Computed values

| Crystal | Symmetry | Functional | Result |
|---|---|---|---|
| CuP2 | P21/c | an optimally tuned hybrid (PBE-based, with a spin-orbit correction) | calculated excess of the least direct gap over the band gap, by the optimally tuned hybrid 0.04 eV |
| V3Ca2O8 | C2/m | HSE06 (on a learned potential's structures, which DFT didn't relax again where its forces were small, with any size correction from that potential's own relaxations, and in HSE06's lattice) | migration barrier for interstitial H in all three directions, by HSE06 0.876 eV |
| Sr2Ga3Al | P-6m2 | r²SCAN | volume 26.2 Å³/atom |
| gamma-orthorhombic boron | - | r²SCAN+rVV10 | net magnetic moment 0.00 μB/atom |